GGA-PBEsol gives K2BeGeCl6 in R3, no. 146 an energy of formation of -1.50 eV/atom.
r2SCAN+rVV10 gives a sheet of Sn2InSbTe5 in Cmc21 (1 layer) (remark: doubtful: it includes the strain energy of another functional's geometry) an energy of formation of -0.14 eV/atom.
HSE predicts that Y6SbP2S3 in C2/m, no. 12 has an energy of formation of -1.97 eV/atom.
r²SCAN gives Hf3TiIn2Al2 in I4mm an energy of formation of -0.34 eV/atom.